Q: What does PET-MAD-S 1.6 (machine-learned potential) give for a neutral zinc-site vacancy in trigonal Cd2HgZnSe4 [P3m1] (32-atom supercell, elemental reference states)?
A: The E_f is 3.2 eV.

Q: What does PBE give for a neutral gallium-site vacancy in rhombohedral GaBAs2 [R3m] (28-atom supercell, elemental reference states)?
A: The E_f is 1.3 eV.

Task: estimate the r2SCAN result for a neutral Hf-on-Ti antisite in HfTiMo2Si4 [Pm] (32-atom cell, from the pure elements) (remark: doubtful: the cells may differ in a second way, such as a distortion that only some of them made, so their differences needn't come from the stated change).
Answer: E_f -0.1 eV

Q: What does PET-OMat-S (machine-learned potential) give for a neutral boron antisite on the phosphorus site (3-fold site) in trigonal InBP2 [P3m1] (36-atom supercell, elemental reference states)?
A: The E_f is 1.8 eV.